DFT results

Crystal	Symmetry	Case	Theory	Remark	Formation energy for E$_{F}$ in the middle of the band gap [eV]	Ground-state defect charge for E$_{F}$ − E$_{V}$ = E$_{g}$/2 [e]	Defect formation energy at the valence band maximum (q = +3) [eV]	Defect formation energy at the valence band maximum (q = +2) [eV]	Defect formation energy at the valence band maximum (q = +1) [eV]	Defect formation energy at the valence band maximum (q = -1) [eV]
HfZrO4	Cmmm	Al on Zr's site, with the pure elements as reservoirs	HSE06	a hybrid suits this metal reservoir poorly; not checked against measurements	3.14	-1	3.30	3.72	4.34	5.80